Relaxed structures from a DFT study of OH on Sb's site in free-standing monolayer antimonene (buckled honeycomb)

They can include metastable forms and reference structures, such as a clean host or a free molecule. Learned potentials proposed many of the starting structures, and made any amorphous part.

A slab (HOSb71, charge +2), relaxed in r2SCAN+rVV10:
73
Lattice="24.4254 0 0 -12.2127 21.153 0 0 0 18" pbc="T T F"
Sb 14.275 3.54 7.81
Sb 4.147 21.105 7.826
Sb 10.195 3.535 7.869
Sb 6.131 3.569 7.939
Sb 18.375 3.558 7.917
Sb 8.163 7.072 7.932
Sb 12.239 7.078 7.895
Sb 16.33 7.076 7.92
Sb 0.05 21.128 7.92
Sb -4.054 7.099 8.025
Sb 4.021 7.085 8.03
Sb 6.074 10.564 8.01
Sb 10.183 10.594 8.012
Sb 14.262 10.601 7.974
Sb -6.118 10.67 7.977
Sb -8.205 14.217 8.028
Sb 2 17.597 8.002
Sb -4.025 21.122 7.979
Sb -2.012 10.563 8.12
Sb 1.989 10.556 8.115
Sb -0.039 14.097 8.109
Sb 4.039 14.085 8.062
Sb 8.112 14.072 8.087
Sb 12.178 14.091 8.095
Sb -4.107 14.183 8.101
Sb -2.094 17.633 8.067
Sb 6.103 17.611 8.055
Sb -6.223 17.813 8.141
Sb 14.116 17.75 8.1
Sb 8.442 21.014 8.142
Sb 11.548 21.059 8.072
Sb 3.965 0.17 8.175
Sb 2.059 3.371 8.23
Sb 0.08 6.908 8.207
Sb 10.073 17.457 8.189
Sb 22.348 3.513 8.282
O 2.586 1.487 9.261
Sb 10.252 1.224 9.542
Sb 14.351 1.22 9.468
Sb 18.317 1.198 9.491
Sb 8.201 4.721 9.548
Sb 12.251 4.702 9.48
Sb 16.263 4.694 9.507
Sb 6.196 1.247 9.597
Sb 4.138 4.722 9.642
Sb 6.137 8.201 9.613
Sb 10.212 8.206 9.576
Sb 14.277 8.217 9.554
Sb 18.302 8.309 9.593
Sb 16.262 11.829 9.615
Sb -0.006 18.84 9.623
Sb 4.033 18.852 9.586
Sb 20.24 4.8 9.712
Sb -2.034 8.177 9.73
Sb 4.075 11.732 9.69
Sb 8.116 11.695 9.666
Sb 12.24 11.707 9.664
Sb -4.114 11.777 9.681
Sb -2.057 15.316 9.74
Sb 2.023 15.293 9.696
Sb 6.073 15.267 9.698
Sb -6.196 15.378 9.695
Sb 14.185 15.362 9.694
Sb -4.082 18.872 9.723
Sb 2.074 8.221 9.779
Sb -0.012 11.764 9.767
Sb 10.138 15.125 9.811
Sb 8.095 18.719 9.801
Sb 12.036 18.84 9.762
Sb -8.325 18.96 9.79
Sb 0.048 4.558 9.909
Sb 22.321 1.284 10.054
H 2.834 1.615 10.19

A slab (HOSb71, charge +2), relaxed in r2SCAN+rVV10:
73
Lattice="24.4254 0 0 -12.2127 21.153 0 0 0 18" pbc="T T F"
Sb 18.305 3.526 7.833
Sb 22.37 3.538 7.794
Sb -4.079 7.066 7.829
Sb 14.244 3.521 7.877
Sb 0.039 7.117 7.904
Sb 12.194 7.051 7.893
Sb 16.269 7.06 7.851
Sb -6.104 10.585 7.876
Sb -2.013 10.609 7.911
Sb 10.16 10.591 7.904
Sb 14.241 10.596 7.895
Sb -4.045 14.142 7.937
Sb -0.022 21.112 7.936
Sb 4.054 21.119 7.918
Sb 8.105 21.087 7.913
Sb 10.187 3.512 7.973
Sb 8.113 7.011 7.963
Sb 2.078 10.546 8.031
Sb 6.079 10.528 8.042
Sb -8.123 14.103 7.975
Sb 0.042 14.094 7.999
Sb 8.171 14.154 8.046
Sb 12.236 14.154 7.967
Sb -2.016 17.618 8.028
Sb 2.066 17.598 8.002
Sb 6.156 17.608 8.04
Sb -7.757 20.937 7.989
Sb 6.12 3.451 8.126
Sb 3.99 6.872 8.115
Sb 4.111 14.081 8.059
Sb -10.104 17.659 8.126
Sb -6.061 17.671 8.083
Sb 10.292 17.79 8.123
Sb -4.093 21.093 8.082
Sb 0.203 0.117 8.179
Sb 2.04 3.29 8.177
O 1.443 1.519 9.332
Sb 14.23 1.191 9.534
Sb 18.293 1.212 9.511
Sb 22.327 1.231 9.479
Sb -0.075 4.73 9.473
Sb 12.247 4.72 9.546
Sb 16.288 4.714 9.484
Sb 20.339 4.713 9.452
Sb -2.077 8.231 9.503
Sb 10.164 8.241 9.538
Sb 14.238 8.234 9.503
Sb 18.311 8.219 9.483
Sb 16.286 11.715 9.548
Sb -4.09 11.758 9.531
Sb 12.197 11.76 9.54
Sb 10.221 1.184 9.621
Sb 6.096 8.135 9.647
Sb -0.008 11.73 9.61
Sb 8.174 11.734 9.611
Sb -6.088 15.235 9.624
Sb -2.023 15.248 9.626
Sb 0.031 18.81 9.626
Sb 4.085 18.822 9.617
Sb 8.188 4.703 9.653
Sb 1.99 8.201 9.679
Sb 4.079 11.732 9.696
Sb 14.274 15.243 9.655
Sb 2.05 15.269 9.661
Sb 6.127 15.28 9.701
Sb 10.252 15.334 9.653
Sb -4.023 18.776 9.735
Sb 8.142 18.856 9.689
Sb 6.113 1.138 9.804
Sb 4.051 4.52 9.813
Sb -8.101 18.82 9.799
Sb 12.363 18.915 9.817
H 1.077 1.729 10.206

A slab (HOSb71), relaxed in r2SCAN+rVV10:
73
Lattice="24.4254 0 0 -12.2127 21.153 0 0 0 18" pbc="T T F"
Sb 8.103 0.03 7.699
Sb 12.183 0.018 7.678
Sb 6.269 3.619 7.71
Sb 10.261 3.577 7.72
Sb 4.081 7.002 7.708
Sb 8.229 7.098 7.728
Sb 2.002 10.491 7.733
Sb 6.11 10.542 7.694
Sb -0.053 14.069 7.725
Sb 4.033 14.059 7.688
Sb -2.125 17.637 7.725
Sb 1.982 17.611 7.68
Sb 4.057 21.146 7.741
Sb 3.884 0.418 7.786
Sb 2.308 3.155 7.788
Sb 14.322 3.546 7.751
Sb -4.028 6.994 7.819
Sb 12.277 7.089 7.778
Sb 16.336 7.057 7.811
Sb -2.005 10.494 7.795
Sb -6.097 10.581 7.782
Sb 10.233 10.629 7.764
Sb 14.279 10.619 7.817
Sb 8.132 14.093 7.756
Sb -8.169 14.165 7.824
Sb -4.126 14.167 7.795
Sb 6.08 17.608 7.788
Sb 18.407 3.502 7.869
Sb 0.105 6.767 7.873
Sb 12.237 14.188 7.882
Sb -6.298 17.856 7.872
Sb 22.454 3.352 8.042
Sb 10.129 17.663 7.997
Sb 8.144 21.088 7.984
Sb 14.132 17.765 8.05
Sb 0.096 0.056 8.698
Sb 10.16 1.208 9.306
Sb 14.213 1.169 9.33
Sb 6.111 1.288 9.328
Sb 4.175 4.645 9.333
Sb 6.128 8.193 9.318
Sb 4.057 11.701 9.306
Sb 8.122 11.723 9.346
Sb 6.044 15.218 9.349
Sb 2.003 15.258 9.304
Sb -0.049 18.815 9.294
Sb 3.989 18.779 9.339
Sb 12.287 4.717 9.37
Sb 16.331 4.698 9.425
Sb 8.268 4.77 9.37
Sb -1.953 8.104 9.419
Sb 2.086 8.15 9.389
Sb 18.375 8.237 9.42
Sb 10.231 8.278 9.378
Sb 14.298 8.252 9.421
Sb 0.014 11.728 9.374
Sb -4.059 11.756 9.382
Sb 12.237 11.79 9.437
Sb 16.324 11.791 9.424
Sb -2.047 15.3 9.371
Sb -6.167 15.407 9.421
Sb -4.108 18.883 9.382
Sb 18.239 1.139 9.463
Sb 0.263 4.36 9.522
Sb 20.409 4.705 9.526
Sb 10.109 15.227 9.478
Sb 14.283 15.319 9.535
Sb -8.3 19.197 9.523
Sb 8.006 18.726 9.569
Sb 22.156 1.148 9.833
Sb 12.08 18.617 9.845
H 1.907 1.107 10.026
O 1.099 0.663 10.322

A slab (HOSb71), relaxed in r2SCAN+rVV10:
73
Lattice="24.4254 0 0 -12.2127 21.153 0 0 0 18" pbc="T T F"
Sb 8.099 0.028 7.339
Sb 12.183 0.017 7.327
Sb 6.265 3.617 7.336
Sb 4.074 7.001 7.344
Sb 6.106 10.542 7.334
Sb 4.03 14.061 7.341
Sb 1.982 17.612 7.338
Sb 3.864 0.43 7.416
Sb 2.305 3.132 7.417
Sb 14.323 3.546 7.388
Sb 10.259 3.575 7.352
Sb 8.225 7.096 7.355
Sb 12.276 7.087 7.406
Sb 16.339 7.059 7.449
Sb 1.999 10.494 7.39
Sb -6.092 10.584 7.433
Sb 10.232 10.629 7.391
Sb 14.283 10.62 7.45
Sb -0.054 14.07 7.389
Sb 8.13 14.095 7.395
Sb -2.125 17.636 7.384
Sb 6.078 17.609 7.439
Sb 4.06 21.145 7.39
Sb 18.408 3.506 7.509
Sb 0.105 6.769 7.53
Sb -4.025 7.002 7.47
Sb -2.003 10.496 7.46
Sb -8.161 14.165 7.467
Sb -4.123 14.169 7.457
Sb 12.239 14.188 7.51
Sb -6.297 17.858 7.524
Sb 10.12 17.665 7.629
Sb 8.143 21.084 7.626
Sb 22.457 3.372 7.669
Sb 14.148 17.761 7.667
Sb 0.124 0.072 8.303
Sb 10.155 1.211 8.945
Sb -0.049 18.819 8.949
Sb 14.214 1.174 8.974
Sb 6.098 1.289 8.956
Sb 4.167 4.635 8.958
Sb 12.283 4.718 9.001
Sb 8.263 4.769 8.997
Sb 2.092 8.149 9.039
Sb 6.127 8.188 8.951
Sb 10.229 8.276 9.004
Sb 0.017 11.73 9.038
Sb 4.06 11.701 8.955
Sb 8.125 11.722 8.98
Sb -4.061 11.758 9.043
Sb 6.047 15.217 8.997
Sb -2.046 15.304 9.035
Sb 2.005 15.26 8.963
Sb 3.991 18.782 8.993
Sb -4.109 18.89 9.033
Sb 18.243 1.145 9.108
Sb 16.329 4.701 9.062
Sb -1.952 8.104 9.079
Sb 18.371 8.238 9.068
Sb 14.294 8.253 9.052
Sb 12.236 11.79 9.064
Sb 16.321 11.791 9.067
Sb 10.114 15.228 9.11
Sb -6.17 15.41 9.074
Sb 0.274 4.349 9.158
Sb 20.41 4.707 9.166
Sb 14.282 15.322 9.164
Sb 8.009 18.727 9.216
Sb -8.308 19.214 9.153
Sb 22.172 1.159 9.444
Sb 12.093 18.623 9.447
O 1.258 0.731 9.826
H 0.86 0.495 10.673

A slab (HOSb71), relaxed in r2SCAN+rVV10:
73
Lattice="24.4254 0 0 -12.2127 21.153 0 0 0 18" pbc="T T F"
Sb -8.052 21.101 8.028
Sb 8.149 0.009 8.182
Sb 12.231 0 8.187
Sb 16.323 0.005 8.236
Sb 10.15 3.515 8.241
Sb 14.225 3.536 8.238
Sb -2.02 10.54 8.237
Sb 18.299 10.592 8.238
Sb -8.146 14.131 8.241
Sb -4.061 14.086 8.188
Sb 0.027 14.079 8.209
Sb -6.111 17.617 8.182
Sb -2.025 17.621 8.166
Sb 2.069 17.616 8.208
Sb -10.183 17.666 8.25
Sb 20.396 0.005 8.327
Sb 0.042 0.172 8.316
Sb 1.908 3.404 8.317
Sb 6.07 3.512 8.25
Sb 18.294 3.548 8.284
Sb 0.017 7.012 8.328
Sb 8.128 7.028 8.273
Sb 12.195 7.057 8.266
Sb 16.261 7.064 8.273
Sb 20.323 7.062 8.285
Sb 2.055 10.53 8.299
Sb 6.088 10.535 8.304
Sb 10.175 10.578 8.269
Sb 14.234 10.589 8.266
Sb 4.105 14.083 8.274
Sb 8.168 14.139 8.303
Sb 12.226 14.125 8.273
Sb 6.156 17.634 8.298
Sb 22.325 3.563 8.35
Sb 3.984 6.931 8.358
Sb 10.238 17.763 8.356
H 2.306 1.019 9.243
O 1.441 1.518 9.342
Sb 6.051 1.112 9.779
Sb 10.197 1.145 9.829
Sb 14.253 1.167 9.832
Sb -4.061 11.752 9.833
Sb -6.071 15.275 9.829
Sb -2.025 15.276 9.796
Sb 2.04 15.275 9.844
Sb -4.066 18.8 9.782
Sb 0.006 18.795 9.795
Sb -8.115 18.882 9.779
Sb 18.319 1.193 9.895
Sb 3.997 4.516 9.943
Sb 8.114 4.668 9.879
Sb 12.182 4.691 9.865
Sb 16.237 4.708 9.886
Sb 20.281 4.743 9.944
Sb -2.051 8.217 9.897
Sb 6.082 8.153 9.909
Sb 10.158 8.225 9.89
Sb 14.225 8.24 9.89
Sb 18.29 8.263 9.886
Sb -0.004 11.746 9.86
Sb 4.072 11.743 9.917
Sb 8.148 11.748 9.895
Sb 12.205 11.769 9.89
Sb 16.277 11.784 9.865
Sb 6.114 15.281 9.917
Sb 10.228 15.335 9.908
Sb 14.263 15.318 9.879
Sb 4.074 18.809 9.858
Sb 12.335 18.959 9.941
Sb 22.409 1.219 9.971
Sb -0.028 4.662 9.972
Sb 2.014 8.209 9.972
Sb 8.146 18.83 9.971

A slab (HOSb71), relaxed in r2SCAN+rVV10:
73
Lattice="24.4254 0 0 -12.2127 21.153 0 0 0 18" pbc="T T F"
Sb 10.159 10.501 7.744
Sb 18.339 10.499 7.745
Sb -2.035 10.588 7.739
Sb 6.108 10.589 7.739
Sb 12.217 14.004 7.712
Sb 16.281 14.003 7.711
Sb -4.1 14.117 7.673
Sb 8.174 14.119 7.675
Sb -0.014 14.156 7.673
Sb 4.087 14.157 7.674
Sb 14.249 17.44 7.703
Sb -6.151 17.644 7.695
Sb 10.225 17.646 7.697
Sb -2.09 17.701 7.723
Sb 2.037 17.691 7.72
Sb 6.163 17.701 7.725
Sb 12.129 0.015 7.795
Sb 16.372 0.015 7.796
Sb 10.109 3.516 7.819
Sb 14.25 3.512 7.78
Sb 18.391 3.514 7.822
Sb 12.192 7 7.804
Sb 16.306 6.999 7.806
Sb 14.249 10.5 7.763
Sb 2.037 10.606 7.78
Sb -11.753 21.105 7.782
Sb -8.597 21.105 7.783
Sb 7.847 0.052 7.87
Sb 20.653 0.051 7.873
Sb -4.006 6.984 7.872
Sb 8.079 6.986 7.869
Sb -1.854 3.558 8.047
Sb 5.927 3.558 8.046
Sb 0.057 7.077 7.99
Sb 4.016 7.076 7.99
Sb 2.036 3.413 8.701
Sb -4.084 11.783 9.326
Sb -0.019 11.835 9.334
Sb 4.092 11.835 9.334
Sb 8.157 11.784 9.326
Sb -6.143 15.273 9.3
Sb -2.071 15.312 9.289
Sb 2.036 15.313 9.295
Sb 6.144 15.312 9.291
Sb 10.217 15.274 9.302
Sb -8.238 18.74 9.324
Sb 12.313 18.741 9.325
Sb 10.034 1.164 9.419
Sb 14.25 1.162 9.384
Sb 18.466 1.162 9.422
Sb 12.198 4.647 9.418
Sb 16.301 4.646 9.419
Sb 10.156 8.187 9.42
Sb 14.249 8.169 9.409
Sb 18.342 8.186 9.422
Sb 12.194 11.678 9.36
Sb 16.305 11.677 9.36
Sb 14.25 15.131 9.359
Sb -4.161 18.794 9.38
Sb -0.026 18.8 9.369
Sb 4.099 18.799 9.37
Sb 8.234 18.794 9.383
Sb 5.683 1.116 9.52
Sb 22.817 1.116 9.522
Sb 8.123 4.652 9.527
Sb 20.376 4.651 9.53
Sb -2.045 8.313 9.466
Sb 6.118 8.313 9.465
Sb 2.037 8.383 9.566
Sb -0.093 4.913 9.84
Sb 4.166 4.912 9.84
H 2.025 1.322 10.032
O 2.039 2.243 10.327

A slab (HOSb71), relaxed in r2SCAN+rVV10:
73
Lattice="24.4254 0 0 -12.2127 21.153 0 0 0 18" pbc="T T F"
Sb 6.109 17.632 7.737
Sb 16.306 0 7.763
Sb 20.448 0.025 7.784
Sb 0.207 0.094 7.761
Sb 10.157 3.519 7.811
Sb 14.256 3.53 7.789
Sb 8.126 7.036 7.812
Sb 12.226 7.055 7.816
Sb 6.07 10.552 7.817
Sb 10.186 10.575 7.786
Sb 4.038 14.082 7.817
Sb 8.152 14.117 7.755
Sb 1.998 17.613 7.82
Sb 10.236 17.68 7.774
Sb -0.045 21.134 7.821
Sb 18.348 3.538 7.864
Sb 16.308 7.058 7.911
Sb 14.27 10.585 7.909
Sb 12.239 14.11 7.859
Sb 6.06 3.501 7.971
Sb -2 3.56 8.012
Sb -4.052 7.034 8.027
Sb 3.996 7.014 7.984
Sb 1.99 10.53 7.989
Sb -6.104 10.572 8.006
Sb -8.146 14.114 8.019
Sb -0.047 14.078 7.966
Sb -10.134 17.62 7.997
Sb -2.104 17.616 7.987
Sb -4.163 21.111 7.982
Sb 0.067 6.93 8.15
Sb -2.031 10.534 8.06
Sb -4.107 14.127 8.056
Sb -6.185 17.745 8.136
Sb 3.759 0.118 8.244
Sb 2.004 3.237 8.264
Sb 18.356 1.141 9.406
Sb 22.543 1.103 9.437
Sb 14.256 1.166 9.387
Sb 12.213 4.687 9.413
Sb 10.169 8.229 9.412
Sb 8.14 11.763 9.383
Sb 6.113 15.289 9.371
Sb 10.165 15.316 9.4
Sb 4.083 18.8 9.376
Sb 8.154 18.805 9.361
Sb 12.221 18.938 9.43
Sb 10.165 1.197 9.467
O 2.681 1.577 9.541
Sb 8.166 4.713 9.472
Sb 16.27 4.664 9.467
Sb 6.128 8.217 9.469
Sb 14.228 8.21 9.495
Sb 12.176 11.75 9.464
Sb 4.092 11.761 9.483
Sb 2.052 15.288 9.478
Sb 0.012 18.817 9.485
Sb 6.072 1.195 9.648
Sb 20.32 4.652 9.601
Sb 18.301 8.206 9.606
Sb 16.26 11.737 9.603
Sb 0.007 11.759 9.635
Sb -2.031 15.284 9.633
Sb 14.192 15.257 9.594
Sb 4.089 4.69 9.654
Sb -2.028 8.169 9.686
Sb 2.073 8.235 9.695
Sb -4.091 11.742 9.653
Sb -6.157 15.313 9.677
Sb -4.058 18.832 9.688
Sb -0.017 4.565 9.799
Sb -8.282 18.857 9.776
H 3.254 1.9 10.263

A slab (HOSb71, net moment 2 μB), relaxed in r2SCAN+rVV10:
73
Lattice="24.4254 0 0 -12.2127 21.153 0 0 0 18" pbc="T T F"
Sb 1.947 3.581 7.649
Sb 16.312 0.003 7.729
Sb 6.062 3.494 7.684
Sb 10.15 3.508 7.703
Sb 14.239 3.524 7.722
Sb 4.023 7.011 7.739
Sb 8.114 7.037 7.699
Sb 12.199 7.042 7.727
Sb 2.023 10.558 7.733
Sb 6.09 10.566 7.712
Sb 10.172 10.569 7.723
Sb -0.007 14.099 7.724
Sb 4.074 14.1 7.711
Sb 8.162 14.129 7.732
Sb -2.06 17.628 7.743
Sb 2.033 17.632 7.713
Sb 6.135 17.643 7.749
Sb -8.189 21.068 7.722
Sb -0.024 21.144 7.718
Sb 18.331 3.54 7.782
Sb -0.031 7.035 7.787
Sb 16.273 7.046 7.776
Sb 20.34 7.056 7.804
Sb -2.046 10.564 7.759
Sb 14.239 10.57 7.779
Sb 18.301 10.565 7.784
Sb -4.088 14.101 7.761
Sb 12.23 14.105 7.79
Sb 16.278 14.086 7.81
Sb -6.134 17.613 7.802
Sb 10.23 17.72 7.838
Sb -4.143 21.129 7.759
Sb 8.241 21.147 7.825
Sb 22.369 3.52 7.871
Sb 14.232 17.61 7.891
Sb 0.488 0.289 8.572
Sb 5.992 1.174 9.343
Sb 10.146 1.172 9.34
Sb 14.243 1.168 9.33
Sb 4.005 4.611 9.314
Sb 8.096 4.677 9.307
Sb 12.183 4.681 9.333
Sb 6.089 8.207 9.332
Sb 10.145 8.208 9.331
Sb 4.065 11.749 9.335
Sb 8.134 11.753 9.329
Sb 2.039 15.279 9.33
Sb 6.105 15.274 9.343
Sb -0.004 18.799 9.342
Sb 4.069 18.804 9.342
Sb 18.348 1.174 9.374
Sb 0.035 4.68 9.419
Sb 16.256 4.683 9.378
Sb 20.323 4.726 9.449
Sb -2.051 8.24 9.416
Sb 2.023 8.216 9.375
Sb 14.216 8.206 9.38
Sb 18.296 8.224 9.413
Sb -4.075 11.749 9.382
Sb 12.183 11.734 9.382
Sb 16.271 11.729 9.415
Sb -0.001 11.754 9.355
Sb -6.102 15.255 9.421
Sb -2.034 15.273 9.359
Sb 10.19 15.304 9.383
Sb -8.141 18.826 9.447
Sb -4.084 18.795 9.394
Sb 8.132 18.799 9.438
Sb 14.253 15.231 9.461
Sb 22.359 1.23 9.567
Sb 12.248 18.757 9.585
H 2.143 1.077 10.241
O 1.214 0.837 10.351

A slab (HOSb71, charge +1, net moment 1 μB), relaxed in r2SCAN+rVV10:
73
Lattice="24.4254 0 0 -12.2127 21.153 0 0 0 18" pbc="T T F"
Sb 12.118 21.094 7.833
Sb 10.196 3.538 7.891
Sb 14.269 3.531 7.863
Sb 18.345 3.522 7.909
Sb 8.162 7.062 7.895
Sb 12.24 7.066 7.873
Sb 16.317 7.061 7.911
Sb 6.082 10.567 7.914
Sb 10.192 10.591 7.867
Sb 14.273 10.6 7.913
Sb 4.033 14.079 7.933
Sb 8.127 14.105 7.869
Sb 12.222 14.124 7.913
Sb 1.997 17.606 7.931
Sb 6.077 17.61 7.872
Sb 10.154 17.629 7.882
Sb -0.02 21.138 7.909
Sb 4.068 21.138 7.865
Sb 8.134 21.13 7.879
Sb -2.007 3.521 8.004
Sb 6.148 3.551 7.976
Sb -4.044 7.033 7.985
Sb 4.039 7.066 8.004
Sb 2.003 10.542 8.04
Sb -6.091 10.585 7.966
Sb -8.144 14.132 7.986
Sb -0.037 14.081 8.032
Sb -10.168 17.649 8.006
Sb -2.084 17.618 8.036
Sb -4.077 21.118 7.999
Sb 0.098 6.924 8.119
Sb -2.008 10.538 8.057
Sb -4.091 14.144 8.056
Sb -6.17 17.776 8.118
Sb 3.954 0.152 8.166
Sb 2.111 3.354 8.165
O 2.614 1.512 9.273
Sb 22.403 1.114 9.531
Sb 10.197 1.213 9.548
Sb 14.255 1.183 9.491
Sb 18.307 1.157 9.508
Sb 12.247 4.715 9.495
Sb 16.292 4.694 9.513
Sb 10.208 8.247 9.498
Sb 14.265 8.234 9.516
Sb 8.153 11.753 9.496
Sb 12.212 11.759 9.516
Sb 6.1 15.269 9.51
Sb 10.155 15.273 9.512
Sb 4.061 18.802 9.507
Sb 8.114 18.787 9.502
Sb 12.167 18.84 9.534
Sb 6.149 1.226 9.634
Sb 4.138 4.715 9.638
Sb 8.21 4.739 9.552
Sb 20.344 4.675 9.596
Sb 6.15 8.225 9.554
Sb 18.326 8.224 9.579
Sb -4.091 11.74 9.637
Sb 4.087 11.746 9.584
Sb 16.286 11.757 9.58
Sb 2.037 15.279 9.59
Sb 14.221 15.277 9.6
Sb 0.001 18.821 9.579
Sb 0.027 4.528 9.748
Sb -2.018 8.147 9.657
Sb 2.074 8.219 9.716
Sb 0 11.746 9.684
Sb -6.166 15.332 9.656
Sb -2.042 15.282 9.682
Sb -4.06 18.841 9.712
Sb -8.28 18.912 9.748
H 2.945 1.701 10.167

A slab (HOSb71, charge +1, net moment 1 μB), relaxed in r2SCAN+rVV10:
73
Lattice="24.4254 0 0 -12.2127 21.153 0 0 0 18" pbc="T T F"
Sb -7.915 21.023 8.071
Sb 6.085 3.493 8.222
Sb 10.161 3.511 8.189
Sb 14.23 3.532 8.172
Sb 18.293 3.55 8.208
Sb 8.117 7.026 8.194
Sb 12.187 7.056 8.172
Sb 16.259 7.066 8.183
Sb 20.321 7.063 8.208
Sb -2.022 10.564 8.199
Sb 10.164 10.585 8.177
Sb 14.231 10.598 8.173
Sb 18.304 10.59 8.172
Sb -8.137 14.125 8.188
Sb -4.049 14.1 8.171
Sb 0.034 14.081 8.213
Sb 12.222 14.137 8.194
Sb -6.054 17.614 8.188
Sb -2.002 17.608 8.188
Sb 2.071 17.609 8.212
Sb -10.159 17.664 8.223
Sb -4.03 21.116 8.188
Sb 0.014 21.135 8.172
Sb 4.089 21.148 8.198
Sb 0.024 0.172 8.293
Sb 1.9 3.418 8.293
Sb 22.323 3.564 8.267
Sb 3.969 6.916 8.308
Sb 0.009 7.053 8.252
Sb 2.058 10.54 8.269
Sb 6.075 10.537 8.26
Sb 4.102 14.084 8.264
Sb 8.161 14.15 8.26
Sb 6.15 17.626 8.269
Sb 10.243 17.784 8.308
Sb 8.146 21.145 8.251
O 1.426 1.527 9.325
H 2.273 1.038 9.386
Sb 6.117 1.126 9.816
Sb 10.209 1.165 9.815
Sb 14.248 1.183 9.799
Sb 18.305 1.206 9.838
Sb 8.131 4.682 9.828
Sb 12.195 4.707 9.799
Sb 16.241 4.72 9.814
Sb -2.069 8.224 9.839
Sb 10.154 8.232 9.802
Sb 14.215 8.246 9.795
Sb 18.281 8.254 9.814
Sb -4.078 11.749 9.799
Sb -0.005 11.736 9.848
Sb 8.158 11.743 9.838
Sb 12.196 11.77 9.803
Sb 16.27 11.765 9.799
Sb -6.082 15.257 9.814
Sb -2.021 15.26 9.815
Sb 14.259 15.297 9.828
Sb -8.094 18.82 9.816
Sb -4.037 18.784 9.826
Sb 0.022 18.8 9.815
Sb 4.082 18.816 9.848
Sb 22.356 1.22 9.902
Sb 4.01 4.506 9.918
Sb -0.055 4.708 9.901
Sb 20.28 4.744 9.872
Sb 6.082 8.139 9.853
Sb 2.006 8.205 9.929
Sb 4.075 11.738 9.902
Sb 2.046 15.271 9.856
Sb 6.12 15.281 9.902
Sb 10.24 15.343 9.853
Sb 8.145 18.839 9.928
Sb 12.35 18.954 9.918

A slab (HOSb71, charge +1, net moment 1 μB), relaxed in r2SCAN+rVV10:
73
Lattice="24.4254 0 0 -12.2127 21.153 0 0 0 18" pbc="T T F"
Sb 12.175 0.008 7.338
Sb 6.097 10.533 7.323
Sb -6.092 10.578 7.333
Sb 10.217 10.611 7.337
Sb 4.027 14.056 7.325
Sb 8.119 14.086 7.33
Sb 1.977 17.609 7.332
Sb 4.048 21.137 7.348
Sb 8.096 0.025 7.369
Sb 3.905 0.418 7.395
Sb 2.317 3.164 7.392
Sb 14.302 3.534 7.355
Sb 18.389 3.507 7.409
Sb 6.256 3.605 7.379
Sb 10.24 3.563 7.367
Sb -4.03 7.016 7.362
Sb 4.074 6.991 7.359
Sb 16.326 7.049 7.37
Sb 8.211 7.077 7.359
Sb 12.262 7.073 7.366
Sb -1.992 10.506 7.384
Sb 2.008 10.495 7.371
Sb 14.275 10.604 7.36
Sb -8.144 14.147 7.351
Sb -0.045 14.073 7.364
Sb -4.104 14.167 7.384
Sb 12.237 14.166 7.389
Sb -2.115 17.638 7.379
Sb 6.063 17.6 7.366
Sb -1.967 3.419 7.527
Sb 0.115 6.8 7.462
Sb -10.231 17.737 7.517
Sb 10.126 17.658 7.46
Sb -6.26 17.846 7.465
Sb 8.141 21.089 7.469
Sb 0.214 0.118 8.247
Sb 8.141 11.733 8.95
Sb 18.283 1.15 9.021
Sb 10.168 1.209 8.98
Sb 14.234 1.176 8.969
Sb 6.096 1.276 9.006
Sb 4.157 4.635 9
Sb 12.292 4.724 8.995
Sb 16.339 4.703 9.004
Sb 8.268 4.771 9.034
Sb -1.961 8.113 9.002
Sb 2.083 8.158 9.035
Sb 6.135 8.196 8.968
Sb 18.376 8.24 8.982
Sb 10.239 8.281 8.985
Sb 14.303 8.256 8.993
Sb 0.014 11.728 9.011
Sb 4.069 11.707 8.957
Sb -4.061 11.752 8.967
Sb 12.246 11.794 8.986
Sb 16.327 11.788 8.974
Sb 6.069 15.229 8.96
Sb -2.045 15.292 9.014
Sb 2.015 15.259 8.963
Sb 10.143 15.251 9.003
Sb 14.295 15.31 9.039
Sb -6.165 15.388 9
Sb -0.037 18.814 8.969
Sb 4.016 18.784 8.97
Sb -4.104 18.87 9.043
Sb 0.25 4.373 9.086
Sb 20.411 4.718 9.055
Sb 8.046 18.741 9.083
Sb -8.299 19.174 9.085
Sb 22.186 1.176 9.27
Sb 12.116 18.616 9.266
O 1.243 0.715 9.857
H 0.801 0.462 10.677
